Calculated properties

When monoclinic Mg$_{2}$Al$_{2}$O$_{5}$ [P2$_{1}$] is calculated with r2SCAN meta-GGA, the calculated density is 2.72 g/cm³ and the cohesive energy of the solid is 5.83 eV/atom.
We ran rev-vdW-DF2 on cubic Y$_{2}$RuGa$_{6}$ [Fm-3m] and found that its calculated density is 6.95 g/cm³, its energy relative to competing phases is 22 meV atom⁻¹ and its density of states at the Fermi energy is 0.54 per eV per atom.